First-principles data

Formula  Case  Functional  Remark  Atom-to-atom spread (1σ) of the initial-state Zn 1s shift [eV]  Lowest Zn 1s core-electron binding energy (CEBE) shift from the site average in the initial-state picture [eV]  Largest upward shift of the Zn 1s core-level binding energy from its site-averaged value (initial-state model) [eV]
a-InGaZnO4 (low density, 5.24 g/cc)  24 Zn atoms, quenched, defect-free, sample ID 8  r²SCAN  not checked against measurements; a learned potential made the glass  0.20  -0.42  0.66